Sn3SbO4F3 (space group R3) by HSE06 => ΔEf -1.66 eV per atom
Pb4S3Se (space group Pmm2) by revTPSS (remark: doubtful: it includes the strain energy of another functional's geometry) => ΔEf -0.52 eV per atom
Ti₂Ni₃Rh₃ (space group R3̄m, No. 166) by r2SCAN => ΔEf -0.55 eV per atom
Pd₂NiSn₄ (space group R3̄m, No. 166) by r2SCAN+rVV10 => ΔEf -0.34 eV per atom
AuGe4 (space group Ccce) by rSCAN => ΔEf 0.28 eV per atom
ordered Al₀.₂₅Sc₀.₅In₀.₂₅N (space group P2/m, No. 10) by PBEsol => ΔEf -1.24 eV per atom
Ba2SrIn2As4 (space group C2/m) by TPSS (remark: doubtful: it includes the strain energy of another functional's geometry) => ΔEf -0.91 eV per atom
HfTi₂GeO₈ (space group Cmmm, No. 65) by MS2 (remark: doubtful: it includes the strain energy of another functional's geometry) => ΔEf -2.95 eV per atom